Si: silicon with 2 Si and 1 Sn added, structure cb4231 was studied in PBEsol, where its energy from the start equals -2.11 eV.